DFT results

According to DFT-HSE06, the neutral O_{i} defect in ScZrSi (space group P4/nmm) (24-atom supercell, elemental reference states) (remark: doubtful: it includes the strain energy of another functional's geometry) has a formation energy of -4.70 eV. According to PET-OMAD-S (machine-learned potential), the neutral Ir_{i} defect in Ca3Ir2Ga (space group R-3c) (24-atom supercell, elemental reference states) has a formation energy of 0.04 eV. At the DFT-r2SCAN level, the neutral Sr_{Nb} defect in Sr2FeNbO6 (space group P2_1/c) (40-atom supercell, elemental reference states) (remark: not the ground state; doubtful: it includes the strain energy of another functional's geometry) shows a formation energy of 6.73 eV. According to optB88-vdW, a neutral Se vacancy in Sn4S3SeTe4 (space group Cm) (48-atom cell, from the pure elements) (remark: doubtful: it includes the strain energy of another functional's geometry) has a formation energy of 0.70 eV. According to DFT-HSE06, the neutral V_{Al} defect in EuGa2Al2 (space group I4/mmm) (25-atom supercell, elemental reference states) (remark: doubtful: it includes the strain energy of another functional's geometry) has a formation energy of 0.79 eV. According to DFT-HSE06, a neutral Sb interstitial in CaSb3 (space group C2/m) (32-atom cell, Sb-rich) (remark: doubtful: it includes the strain energy of another functional's geometry) has a formation energy of 1.62 eV. According to DFT-PBEsol, the neutral H_{i} defect in NbVCu2Ge4 (space group P4mm) (32-atom supercell, elemental reference states) has a formation energy of 0.63 eV. At the DFT-HSE06 level, the neutral Sn_{Zn} defect in a sheet of SnZnSeTe (36-atom supercell, elemental reference states) (remark: doubtful: it includes the strain energy of another functional's geometry) shows a formation energy of 1.15 eV. At the rev-vdW-DF2 level, a neutral Pt-on-Mg antisite in Mg3Y3PtSi2 (space group P-62m) (27-atom cell, from the pure elements) (remark: doubtful: it includes the strain energy of another functional's geometry) shows a formation energy of -0.76 eV. At the mBEEF level, the neutral V_{P} defect in In2GaP2As (space group P-3m1) (24-atom supercell, elemental reference states) (remark: doubtful: it includes the strain energy of another functional's geometry) shows a formation energy of -0.31 eV. According to DFT-r2SCAN, a neutral In vacancy in InGa3N2As2 (space group P3m1) (32-atom cell, from the pure elements) (remark: doubtful) has a formation energy of -0.92 eV. According to optPBE-vdW, the neutral Li_{i} defect in Al6N2P3As (space group Cm) (36-atom supercell, elemental reference states) (remark: doubtful: it includes the strain energy of another functional's geometry) has a formation energy of 0.61 eV. According to r2SCAN+D4, the neutral V_{Hg} defect (site 1 of 2) in ordered Cd0.6Hg0.4Te (space group Cm) (30-atom supercell, elemental reference states) (remark: doubtful: it includes the strain energy of another functional's geometry) has a formation energy of 1.95 eV. According to DFT-PBEsol, the neutral Pd_{Bi} defect in Pd6CuBi (space group P4/mmm) (32-atom supercell, elemental reference states) has a formation energy of 0.96 eV. At the r2SCAN+rVV10 level, a neutral Co vacancy (next to 8 Co, 2 Ta and 2 Ti) in Ti2TaNbCo12 (space group P4/mmm) (32-atom cell, from the pure elements) (remark: doubtful: the cells may be in different spin or electronic states, so their differences needn't come from the stated change) shows a formation energy of 0.51 eV. At the DFT-PBEsol level, the neutral V_{Na} defect in Na2UF6 (space group P321) (27-atom supercell, elemental reference states) shows a formation energy of 2.43 eV. At the DFT-PBEsol level, the neutral Ag_{Cu} defect in AgCu2VSe4 (space group P-42m) (32-atom supercell, elemental reference states) shows a formation energy of 0.60 eV. According to PET-OMat-S (machine-learned potential), a neutral Al-on-P antisite (site 4 of 4) in In5AlP4As2 (space group Pm) (24-atom cell, from the pure elements) has a formation energy of 2.59 eV. According to DFT-PBEsol, the neutral V_{Mg} defect in MgY2AlN (space group P4/mmm) (30-atom supercell, elemental reference states) has a formation energy of 2.12 eV. At the HSE06+D3(BJ) level, the neutral V_{Zr} defect (next to 2 S and 4 Se) in ordered Hf0.5Zr0.5S0.5Se1.5 (space group P2/m) (24-atom supercell, elemental reference states) (remark: doubtful: it includes the strain energy of another functional's geometry) shows a formation energy of 7.85 eV. According to r2SCAN+D3(BJ), the neutral Pt_{Zr} defect in ZrPtSSe3 (space group Pm) (24-atom supercell, elemental reference states) has a formation energy of 3.39 eV. According to PET-OMat-S (machine-learned potential), the neutral V_{Zr} defect (next to 6 N) in Zr7C2N5 (space group P-1) (28-atom supercell, elemental reference states) has a formation energy of 3.36 eV. At the DFT-r2SCAN level, the neutral Ti_{Ta} defect in Ti5TaSb2 (space group P-4m2) (32-atom supercell, elemental reference states) shows a formation energy of -0.44 eV. At the SCAN level, the neutral V_{Te} defect (site 2 of 2) in ordered PbS0.375Se0.125Te0.5 (space group R-3m) (32-atom supercell, elemental reference states) (remark: doubtful: it includes the strain energy of another functional's geometry) shows a formation energy of 2.37 eV. At the DFT-r2SCAN level, the neutral V_{Sn} defect (site 3 of 4) in ordered Si0.5Ge0.1Sn0.4 (space group Imm2) (30-atom supercell, elemental reference states) shows a formation energy of 3.27 eV. According to OFR2, a neutral H interstitial in TaMoS2Te2 (space group Pm) (24-atom cell, from the pure elements) (remark: doubtful: it includes the strain energy of another functional's geometry) has a formation energy of -0.35 eV. At the AM05 level, the neutral Cu_{i} defect in ordered Sn0.375Ge0.25Si0.375 (space group Pmm2) (32-atom supercell, elemental reference states) (remark: doubtful: it includes the strain energy of another functional's geometry) shows a formation energy of 1.48 eV. At the PET-MAD-S 1.6 (machine-learned potential) level, a neutral Y-on-Cu antisite in YPt2Cu (space group P4/mmm) (32-atom cell, from the pure elements) shows a formation energy of -0.17 eV. At the DFT-r2SCAN level, the neutral In_{Ba} defect in BaInP (space group P4/nmm) (24-atom supercell, elemental reference states) shows a formation energy of 3.19 eV. According to PET-OMat-S (machine-learned potential), the neutral V_{Mg} defect (next to 4 Te) in ordered Mg0.5Zn0.5S0.25Te0.75 (space group Pm) (32-atom supercell, elemental reference states) has a formation energy of 3.04 eV. At the DFT-HSE06 level, the neutral V_{Ga} defect in Hf2GaC (space group R-3m) (28-atom supercell, elemental reference states) (remark: doubtful: it includes the strain energy of another functional's geometry) shows a formation energy of 2.41 eV. According to MACE-MPA-0 (machine-learned potential), the neutral Pd_{Ta} defect in TaPdZn2 (space group P4/mmm) (32-atom supercell, elemental reference states) has a formation energy of -0.37 eV.